Calculated properties

According to detailed balance with unit sticking on RPBE//rev-vdW-DF2, CH3NH2 on Al/Ru-terminated RuAl(110) (remark: the same calculation in rev-vdW-DF2 missed its lab check on binding energies) has a log10(k_d/s⁻¹) for desorption at 200 °C of 10.9, a log10(k_d/s⁻¹) for desorption at 300 °C of 11.8 and a log10(k_d/s⁻¹) for desorption at 400 °C of 12.4. According to ωB97M-V//ωB97X-D3(BJ), the gas-phase dissociative electron attachment e⁻ + Y(iPr-fmd)3 → Y(iPr-fmd)2 + iPr-fmd⁻ (iPr-fmd: N,N'-diisopropylformamidinato) (remark: not checked against measurements) has a 0 K thermochemical limit for the reaction of 3.46 eV. At the rev-vdW-DF2 level, the conversion of adsorbed CH3CH2OH to adsorbed CH3CH2O plus adsorbed hydrogen on Ru(0001) covered beforehand by 1.3 COD per nm² (1.59 nm² cell, cod: 1,5-cyclooctadiene) (remark: this method missed its lab check on clean surfaces' barriers; any barrier to entering the layer is left out) shows an apparent activation barrier, referenced to the gas-phase reactant of -0.13 eV. According to r²SCAN, an O atom (bonded to 2 In and 2 Zn; 3.45 Å from the defect) at an O vacancy holding one H (charge +1; as H on metal; the missing O was bonded to 1 In and 3 Zn; nearest metals In at 1.8 Å, Zn at 2.1 Å, Zn at 2.3 Å, Zn at 3.1 Å and Zn at 3.3 Å) in amorphous indium zinc oxide with an atomic In:Zn ratio of 1:1 (remark: such values missed their lab check; a learned potential made the glass; includes a lasting rearrangement of the glass) has a ¹⁷O quadrupolar coupling constant C_Q of 2.68 MHz and an asymmetry η_Q of the quadrupole coupling tensor of 0.28. At the r2SCAN ΔSCF level, a complex of a carbon-for-oxygen substitution and a gallium-for-zirconium substitution in monoclinic zirconia (charge +3, on the O site with 3 Zr at 2.05 to 2.16 Å, atom: Ga with 1 C at 1.92 Å and 4 O at 1.92 to 2.00 Å, part of the defect) (remark: such values missed their lab check, which had only other elements) shows a Ga 2p XPS chemical shift vs. Ga on the Zr site (q = -1) of 0.56 eV, an initial-state term of ΔE_B(Ga 2p) (reference: Ga on the Zr site, defect charge -1) of 0.74 eV and a final-state contribution to the Ga 2p core-level shift relative to Ga on the Zr site in charge state -1 of -0.18 eV. According to binary-encounter-Bethe (BEB) theory on G0W0 levels//ωB97X-D3(BJ), gaseous Sn(CH2SiMe3)Cl3 (name: trichloro(trimethylsilylmethyl)tin) (remark: not checked against measurements) has a Maxwellian electron-impact ionization rate coefficient at T_e = 2 eV of 5.1e-16 m³/s, a Maxwellian electron-impact ionization rate coefficient at T_e = 3 eV of 5.1e-15 m³/s, a Maxwellian electron-impact ionization rate coefficient at T_e = 5 eV of 3.8e-14 m³/s and a Maxwellian electron-impact ionization rate coefficient at T_e = 10 eV of 2.1e-13 m³/s. According to BEEF-vdW on rev-vdW-DF2 geometries, an ordered monolayer of the phosphonic acid C18H39O3P (R-PO(OH)2 → RPO3H* + ½ H2, R = octadecyl) on bare TiN(100) (3.2 molecules per nm², 2 per cell) (remark: not checked against measurements) has a reaction energy per molecule relative to the uncoated surface and gas-phase molecules (negative = favorable) of -3.79 eV and a work function of the bare surface of 3.15 eV. At the rev-vdW-DF2//r2SCAN+rVV10 level, BF3 adsorbed on fluorinated bixbyite Y2O3(111), with 3.1 bridging F per nm² (coverage 0.52 per nm², intact) (remark: not checked against measurements) shows an E_ads (negative for stable adsorption) of -2.47 eV.